α-cristobalite SiO2(101) with 4.9 single silanols per nm², band of the O-H stretch of OH bonded to Si (the higher in wavenumber of 2 such; one mode per cell) at the reacting site after the step Zn-O-H* + HfCl4 → Zn-O-HfCl3* + HCl (earlier: ZnMe2 binds at O-H and loses Me as CH4, then H2O replaces the grafted group's Me with OH, releasing CH4), 1.6 nm² cell; r2SCAN+rVV10 (remark: not checked against measurements; the product may have lower forms); infrared intensity per cell for polarization perpendicular to the surface: 43 km/mol
amorphous InGaZnO4 (cooled at 3 K/ps), In atom (with a share of the trapped electrons; neighbours O at 2.18, 2.21 and 2.24 Å; nearest metal Ga at 2.66 Å; 1.88 Å from the defect) at an O vacancy holding one H (charge -1; as H on metal; the missing O was bonded to 1 In, 1 Ga and 1 Zn; nearest metals Ga at 1.6 Å, In at 1.9 Å, Zn at 1.9 Å, Ga at 3.2 Å and In at 3.5 Å); HSE06 on r2SCAN geometries (remark: such values missed their lab check, which had only other elements; a learned potential made the glass; metals trap two of the electrons, and in HSE06 such forms are almost never as stable as charge +1; includes a lasting rearrangement of the glass; the sign means little, as η is near 1); ¹¹⁵In quadrupolar coupling constant C_Q: -333 MHz; η$_{Q}$: 0.91